With r2SCAN+rVV10, we obtain for CuGaTe3Zr (P2_1/m, no. 11) a mean atomic volume of 26.5 Å^3/atom.
With DFT-r2SCAN, we obtain for Mn2RhS4 (P4_122, no. 91) a mean atomic volume of 18.3 Å^3/atom.
Calculations on Ga5Mg (C2/m, no. 12) with DFT-r2SCAN yield a mean atomic volume of 18.2 Å^3/atom.
Calculations on CoCuZnGa (P4mm) with DFT-r2SCAN yield a mean atomic volume of 12.3 Å^3/atom.
With DFT-r2SCAN, we obtain for NaCd2Zn2As3 (R-3m) a mean atomic volume of 22.8 Å^3/atom.
Calculations on Ca2Ga3SnZn4 (P-4m2, no. 115) with DFT-r2SCAN yield a mean atomic volume of 19.8 Å^3/atom.
With DFT-r2SCAN, we obtain for Al3Ga2Sc (C2/c, no. 15) a mean atomic volume of 17.0 Å^3/atom.
With DFT-r2SCAN, we obtain for O5PPa (C2/c, no. 15) a mean atomic volume of 15.8 Å^3/atom.
Calculations on Br5IRb2Tc (I4mm, no. 107) with r2SCAN+rVV10 yield a mean atomic volume of 32.9 Å^3/atom.
Calculations on C12H8MnN6O5 (P-1, no. 2) with r2SCAN+rVV10 yield a mean atomic volume of 9.8 Å^3/atom.
With r2SCAN+rVV10, we obtain for Br3CuKNa (P2_1/m, no. 11) a mean atomic volume of 27.6 Å^3/atom.
With DFT-r2SCAN, we obtain for Y2Au6Si3 (P-62m) a mean atomic volume of 19.4 Å^3/atom.